Calculated properties

With Ziman's formula (on r²SCAN's electron-phonon coupling, with PBEsol's spin-orbit correction), we obtain for TiW2C3 in P63/mmc, No. 194 (spin-orbit: if heavy) a phonon-limited (1/ρ)(dρ/dT) at T = 300 K of 0.494 % per K.
With r²SCAN, we obtain for the (01-18) surface of BaPt2Au in R-3m, No. 166 a surface energy γ of 0.78 J m⁻².